Computed values

PBE+D3(BJ) predicts that PbSiC$_2$ [P6$_3$mc, No. 186] has an E$_{form}$ of 0.8 eV per atom. r2SCAN gives InMgSiN$_3$ [Cc, No. 9] a hole conductivity effective mass (directional harmonic mean) of 1.018 m_e.